Computed values

formula, symmetry, case, functional, result
LiYSe₂, "R-3m, No. 166", -, Boltzmann equation in r2SCAN, r2SCAN average phonon linewidth-to-frequency ratio at 300 K 12.9 %
cubic Rb₂SnI₆, -, -, r²SCAN, calculated electronic band gap 0.36 eV
Rh₃In, "P6₃/mmc, No. 194", -, r²SCAN, modulus of elasticity in shear 75 GPa; modulus of elasticity 200 GPa
CdBeSe₂, "I-42d, No. 122", temperature: 300, Boltzmann equation in r2SCAN, "mean κ_lat at T = 300 K obtained by solving the phonon Boltzmann equation with r2SCAN force constants 7.16 W/m-K; minimum principal component of κ_ph(300 K) from the BTE at the r²SCAN level 6.28 W/m-K; lattice thermal conductivity anisotropy ratio κ_max/κ_min at 300 K (BTE, r2SCAN) 1.21; r2SCAN average phonon linewidth-to-frequency ratio at 300 K 0.9 %"